First-principles data

[r²SCAN+rVV10//PBE0-D3(BJ)] gas-phase reaction Si3H8 → Si2H6 + SiH2 (remark: not checked against measurements): reaction enthalpy at 298 K = 254.0 kJ/mol
[r²SCAN-D4//ωB97X-D3(BJ)] the gas-phase protolysis Co(tmeda)Cl2 + HI → Co(tmeda)ClI + HCl, tmeda: tetramethylethylenediamine (remark: the same calculation in ωB97M-V missed its lab check on transition metals' reaction enthalpies): reaction enthalpy at 298 K = -14.7 kJ/mol
[PW6B95-D3(BJ)//ωB97X-D3(BJ)] gas-phase reaction Al(CH3CH(CH3)O)(CH3)2 + Si(OCH3)(OSiH3)3 → Al(CH3CH(CH3)O)(CH3O)(CH3) + Si(CH3)(OSiH3)3, second reactant: a molecular model of a methoxy group; surface modeled: silica (remark: not checked against measurements): reaction enthalpy at 298 K = -30.9 kJ/mol
[optB88-vdW//PBE0-D3(BJ)] gas-phase reaction CH2ICHO → CH2CHO + I: reaction enthalpy at 298 K = 190.7 kJ/mol
[r²SCAN-D4//PBE0-D3(BJ)] the gas-phase reaction RuCp2 + H2 → RuCpH + CpH (remark: not checked against measurements): reaction enthalpy at 298 K = 358.8 kJ/mol
[RPBE//PBE0-D3(BJ)] the gas-phase reaction Al(iPr-amd)(C2H5)2 → Al(iPr-amd) + CH3CH2CH2CH3, iPr-amd: N,N'-diisopropylacetamidinate (remark: not checked against measurements): reaction enthalpy at 298 K = 113.4 kJ/mol
[ωB97M-V//PBE0-D3(BJ)] gas-phase reaction ZrCp2Cl2 + NH3 → ZrCpCl2(NH2) + CpH (remark: not checked against measurements): reaction enthalpy at 298 K = 86.6 kJ/mol, Gibbs energy of reaction at 298 K and 1 bar = 74 kJ/mol, Gibbs energy of reaction at 500 K and 1 bar = 65 kJ/mol, Gibbs energy of reaction at 700 K and 1 bar = 56 kJ/mol
[ωB97M-V//PBE0-D3(BJ)] the gas-phase reaction InH2(OEt) → InH3 + MeCHO (remark: not checked against measurements): reaction enthalpy at 298 K = 95.2 kJ/mol, Gibbs energy of reaction at 298 K and 1 bar = 54 kJ/mol, Gibbs energy of reaction at 500 K and 1 bar = 24 kJ/mol, Gibbs energy of reaction at 700 K and 1 bar = -5 kJ/mol
[ωB97M(2)//PBE0-D3(BJ)] the gas-phase reaction Te(OiPr)2 + NH3 → Te(NH2)(OiPr) + iPrOH (remark: not checked against measurements): reaction enthalpy at 298 K = 15.4 kJ/mol
[ωB97M-V//PBE0-D3(BJ)] gas-phase reaction Ga(Me-amd)3 + H2O → Ga(OH)(Me-amd)2 + HMe-amd, Me-amd: N,N'-dimethylacetamidinato (remark: not checked against measurements): reaction enthalpy at 298 K = 1.5 kJ/mol, Gibbs energy of reaction at 298 K and 1 bar = -8 kJ/mol, Gibbs energy of reaction at 500 K and 1 bar = -19 kJ/mol, Gibbs energy of reaction at 700 K and 1 bar = -29 kJ/mol
[PBE0-D3(BJ)//ωB97X-D3(BJ)] gas-phase reaction CH3CH2SH + cyclo[CH2SiH2CH2SiH2] → CH3CH2SSiH2CH2SiH2CH3, second reactant: a molecular model of a carbosilane ring of two Si; surface modeled: a low-k organosilicate (remark: not checked against measurements): reaction enthalpy at 298 K = -139.8 kJ/mol
[PW6B95-D3(BJ)//ωB97X-D3(BJ)] the gas-phase ligand exchange Ni(CH2CHCH2)Cp + AlI3 → NiCpI + Al(CH2CHCH2)I2 (remark: not checked against measurements): reaction enthalpy at 298 K = 27.5 kJ/mol
[ωB97M-V//PBE0-D3(BJ)] gas-phase reaction SiCl3CH3 → SiCl2CH3 + Cl (remark: not checked against measurements): reaction enthalpy at 298 K = 475.6 kJ/mol
[ωB97M-V//PBE0-D3(BJ)] gas-phase reaction ZnMe(NHiPr) → ZnMe(NH2) + propene (remark: not checked against measurements): reaction enthalpy at 298 K = 61.9 kJ/mol, Gibbs energy of reaction at 298 K and 1 bar = 13 kJ/mol, Gibbs energy of reaction at 500 K and 1 bar = -22 kJ/mol, Gibbs energy of reaction at 700 K and 1 bar = -57 kJ/mol
[ωB97M-V//ωB97X-D3(BJ)] the gas-phase ligand exchange MoH2Cp2 + AlCl3 → MoH2CpCl + AlCpCl2 (remark: not checked against measurements): reaction enthalpy at 298 K = 179.3 kJ/mol, Gibbs energy of reaction at 100 °C and 1 bar = 161.5 kJ/mol, Gibbs energy of reaction at 200 °C and 1 bar = 156.9 kJ/mol, Gibbs energy of reaction at 300 °C and 1 bar = 152.4 kJ/mol, Gibbs energy of reaction at 400 °C and 1 bar = 147.9 kJ/mol
[ωB97M-V//PBE0-D3(BJ)] gas-phase reaction CoI2 + SiH4 → CoHI + SiH3I (remark: not checked against measurements; spin-orbit coupling is treated only roughly): reaction enthalpy at 298 K = 101.5 kJ/mol, Gibbs energy of reaction at 298 K and 1 bar = 92 kJ/mol, Gibbs energy of reaction at 500 K and 1 bar = 83 kJ/mol, Gibbs energy of reaction at 700 K and 1 bar = 74 kJ/mol